| crystal | case | functional | remark | activation energy relative to the separately adsorbed reactants [eV] |
|---|---|---|---|---|
| surface reaction CHC(O)CHCC* + O* ⟶ CCCHC(C)O* + OH* on the Rh(100) slab | - | rev-vdW-DF2 | this method missed its lab check | 0.85 |
| reaction Ir(hfac)(CO)2* + O* → Ir(CO)2* + CF3C(O)2CHC(CF3)O* on Ir(100) | hfac: hexafluoroacetylacetonate | rev-vdW-DF2 | this method missed its lab check; only an estimate, as no saddle converged | 1.57 |
| reaction ZrI4* + Al* → ZrI3* + AlI* on Al-terminated D023-ZrAl3(110) | - | r²SCAN+rVV10//rev-vdW-DF2 | the same calculation in rev-vdW-DF2 missed its lab check; the saddle is only one stage's, and another may be higher; DFT didn't follow the whole path | 0.71 |
| reaction MoH2Cp2* + H* → MoH2(Cp)* + CpH* on Mo(111) | - | rev-vdW-DF2 | this method missed its lab check; an adsorbate's ring lies on the surface, and has nearly left its metal; the saddle is only one stage's, and another may be higher; the barrier may be far too high, as the path may not begin at the reactant's lowest pose; DFT didn't follow the whole path | 1.83 |